- 4H-SiC, defect pair of a carbon antisite on the silicon site and a titanium dopant on a silicon site (C_Si–Ti_Si), 4H polytype, charge -1, spin 1/2, on the quasi-cubic site of Si and the quasi-cubic site of Si, about C1 symmetry, nucleus: Si with 4 C at 1.83 to 1.90 Å, 3.03 Å from the atom with the most spin: PBEsol on HSE06 geometries Voronoi atomic spin population ρ 0.015 electrons